fluorinated alpha-Al2O3(0001), 15.3 F/nm², ligand transfer F* + BBr3 → Br* + BFBr2, which hands Br to a top Al atom (originally bonded to 3 O and 3 F), A = 1.37 nm² per surface cell by r2SCAN+rVV10 -> bromine-aluminum distance in the transition-state geometry, for the bond that forms 2.39 Å, boron-fluorine distance in the transition-state geometry, for the bond that forms 1.49 Å, B-Br separation at the saddle point (bond broken in the reaction) 2.25 Å, F-Al separation at the saddle point (bond broken in the reaction) 1.95 Å, lower bound on ν‡, the imaginary frequency at the saddle point 72 cm⁻¹
surface site with coordination number 5 on α-AlF3(01-12), ligand transfer F* + BBr3 → Br* + BFBr2, which hands Br to a top Al atom (originally bonded to 5 F), A = 1.92 nm² per surface cell by r2SCAN+rVV10 -> bromine-aluminum distance in the transition-state geometry, for the bond that forms 2.38 Å, boron-fluorine distance in the transition-state geometry, for the bond that forms 1.33 Å, B-Br separation at the saddle point (bond broken in the reaction) 3.36 Å, F-Al separation at the saddle point (bond broken in the reaction) 2.60 Å, lower bound on ν‡, the imaginary frequency at the saddle point 41 cm⁻¹